{"formula": "cubic Cs2TlAgCl6", "xc": "r2SCAN", "mean atomic volume [Å3/atom]": 29.8}
{"formula": "Li4O(O2)", "sg": "R-3m", "xc": "G0W0@HSE06", "min. Eg^dir (G0W0, HSE06 start) [eV]": 7.68, "excess of the smallest direct quasiparticle bandgap over the fundamental one in one-shot GW from HSE06 [eV]": 0.00}
{"formula": "FeNi4Al3", "sg": "#229", "xc": "r2SCAN", "formation energy from the elements [eV per atom]": -0.51}
{"formula": "FeVO3", "sg": "P-1", "xc": "r²SCAN+U", "formation energy from the elements [eV per atom]": -2.09}
{"formula": "Ca2VTcO6", "sg": "#14", "xc": "r²SCAN+U", "largest atomic magnetic moment [Bohr magnetons]": 1.47, "magnetization [T]": 0.00, "energy by which FM order is favored over the best competing order [meV per magnetic atom]": -115}
{"formula": "thorium nitride fluoride", "sg": "#216", "xc": "r2SCAN", "rigidity modulus [GPa]": 74, "Young's modulus [GPa]": 194}
{"formula": "VReSi2As2", "sg": "#11", "case": "non-spin-polarized", "xc": "r2SCAN", "calculated bandgap [eV]": 0.00}
{"formula": "Cs3Zr2Cl9", "sg": "#194", "xc": "r²SCAN+rVV10", "formation energy from the elements [eV per atom]": -2.31}